Simulation summary

r²SCAN+rVV10 predicts that GaN (wurtzite), Be content 16.7% and Ti content 16.7% of cation sites (stress-free, one quasi-random Ga32Be8Ti8N48 cell, uniform polarization reversal through the layered hexagonal structure) (remark: not checked against measurements) has a switching barrier Eb of 311.1 meV per formula unit, an energy of the switched state relative to the initial state, with the dopant sites unchanged of 0.4 meV per formula unit and a c-axis spontaneous polarization, half the polarization change on switching of 134.1 μC/cm².
LDA predicts that AlN (wurtzite), Sr content 25% and Sn content 25% of cation sites (stress-free, one quasi-random Al24Sr12Sn12N48 cell, uniform polarization reversal through the layered hexagonal structure) (remark: not checked against measurements) has a switching barrier Eb of 239.2 meV per formula unit and an energy of the switched state relative to the initial state, with the dopant sites unchanged of -8.1 meV per formula unit.
r²SCAN predicts that Pca2₁ HfO₂ with 12.5% Ce on the cation sites ((111) film at +2% biaxial strain, one quasi-random Hf28Ce4O64 cell, uniform polarization reversal with oxygen crossing the cation planes, through Pbcm) (remark: not checked against measurements) has a switching barrier Eb of 183.1 meV per formula unit, an energy of the switched state relative to the initial state, with the dopant sites unchanged of -6.9 meV per formula unit and a c-axis spontaneous polarization, half the polarization change on switching of 76.6 μC/cm².
r²SCAN+rVV10 predicts that polar Pca2₁ HfO₂ containing Nd on 6.25% of cation sites together with compensating O-site vacancies on 1.56% of O sites ((111) film at -2% biaxial strain, one quasi-random Hf30Nd2O63 cell, uniform polarization reversal through the tetragonal structure) (remark: not checked against measurements) has a switching barrier Eb of 68.2 meV per formula unit, an energy of the switched state relative to the initial state, with the dopant sites unchanged of 43.6 meV per formula unit, a c-axis spontaneous polarization, half the polarization change on switching of 50.2 μC/cm² and a spontaneous polarization Ps perpendicular to the film plane of 30.0 μC/cm².
r²SCAN predicts that aluminum-doped wurtzite Zn₀.₆₇Mg₀.₃₃O (8.33% of the cation sites) with 4.17% compensating cation vacancies (stress-free, one quasi-random Zn26Mg16Al4O48 cell, lowest unconstrained path found for polarization reversal in 48 formula units) (remark: not checked against measurements) has a switching barrier Eb of 20.3 meV per formula unit.
LDA gives Al₀.₇₅Sc₀.₂₅N (wurtzite), Mg content 8.33% and Si content 8.33% of cation sites (stress-free, one quasi-random Al28Sc12Si4Mg4N48 cell, uniform polarization reversal through the layered hexagonal structure) (remark: not checked against measurements) a switching barrier Eb of 88.3 meV per formula unit, an energy of the switched state relative to the initial state, with the dopant sites unchanged of 12.5 meV per formula unit and a c-axis spontaneous polarization, half the polarization change on switching of 114.4 μC/cm².
HSE06 on r²SCAN+rVV10 geometries predicts that Sc/P co-substituted Pca2₁ Hf₀.₅Zr₀.₅O₂ (Sc on 9.38% of cation sites, P on 9.38% of cation sites) (stress-free, one quasi-random Hf13Zr13Sc3P3O64 cell, lowest unconstrained path found for polarization reversal in 32 formula units) (remark: not checked against measurements; may be too low) has a switching barrier Eb of 71.4 meV per formula unit.
r²SCAN+rVV10 predicts that Y/Ta co-substituted Pca2₁ Hf₀.₅Zr₀.₅O₂ (Y on 6.25% of cation sites, Ta on 6.25% of cation sites) ((001) film at 0% biaxial strain, one quasi-random Hf14Zr14Y2Ta2O64 cell, uniform polarization reversal through the tetragonal structure) (remark: not checked against measurements) has a switching barrier Eb of 55.6 meV per formula unit, an energy of the switched state relative to the initial state, with the dopant sites unchanged of -4.3 meV per formula unit and a c-axis spontaneous polarization, half the polarization change on switching of 52.9 μC/cm².
HSE06 on r²SCAN+rVV10 geometries predicts that polar orthorhombic (Pca21) HfO2 with Y on 6.25% of the cation sites and compensating vacancies on 1.56% of the O sites ((111) film at +1% biaxial strain, one quasi-random Hf30Y2O63 cell, uniform polarization reversal with oxygen crossing the cation planes, through Pbcm) (remark: not checked against measurements) has a switching barrier Eb of 196.5 meV per formula unit.
LDA predicts that GaN (wurtzite), Be content 25% and Ge content 25% of cation sites (stress-free, one quasi-random Ga24Be12Ge12N48 cell, lowest unconstrained path found for polarization reversal in 48 formula units) (remark: not checked against measurements) has a switching barrier Eb of 104.3 meV per formula unit.
HSE06 on r²SCAN+rVV10 geometries gives polar orthorhombic (Pca21) HfO2 with In on 6.25% of the cation sites and compensating vacancies on 1.56% of the O sites ((111) film at -2% biaxial strain, one quasi-random Hf30In2O63 cell, lowest unconstrained path found for polarization reversal in 32 formula units) (remark: not checked against measurements) a switching barrier Eb of 23.5 meV per formula unit.
LDA gives AlN (wurtzite), Sr content 4.17% and Ti content 4.17% of cation sites (stress-free, one quasi-random Al44Sr2Ti2N48 cell, uniform polarization reversal through the layered hexagonal structure) (remark: not checked against measurements) a switching barrier Eb of 200.1 meV per formula unit, an energy of the switched state relative to the initial state, with the dopant sites unchanged of 8.3 meV per formula unit and a c-axis spontaneous polarization, half the polarization change on switching of 131.5 μC/cm².